Simulation summary

## Cu3Au-type PdCu3
optB86b-vdW results
mean density of states in a window of roughly ±0.2 eV centred on EF: 0.386 states/eV per atom
average electron speed at the Fermi level: 6.862 10⁵ m/s

## Hg1 Se2 (space group Fm-3m)
HSE results
mean density of states in a window of roughly ±0.2 eV centred on EF: 0.661 states/eV per atom
average electron speed at the Fermi level: 7.904 10⁵ m/s

## CrPd3 (space group I4/mmm)
TM results
mean density of states in a window of roughly ±0.2 eV centred on EF: 1.221 states/eV per atom
spin polarisation of the electronic states near the Fermi level: 55.50 %
max. atomic spin moment ms: 3.042 Bohr magnetons

## Cr1 Nb2 Si6 (space group C222)
BEEF-vdW results
mean density of states in a window of roughly ±0.2 eV centred on EF: 0.418 states/eV per atom